Simulation summary

| formula | symmetry | system | functional | remark | formation energy [eV] |
|---|---|---|---|---|---|
| HfZrPtTe6 | P3m1, No. 156 | neutral zirconium vacancy defect (Vac_Zr), 36-atom supercell, referenced to the pure elements | r2SCAN | doubtful: it includes the strain energy of another functional's geometry | 4.75 |